Computed values

r2SCAN+rVV10 predicts that MgBeSn$_2$As$_4$ [I$\bar{4}$] has a bulk modulus of 62 GPa. r2SCAN meta-GGA predicts that Y2NiRuO6 [P21/c] has a bulk modulus of 191 GPa.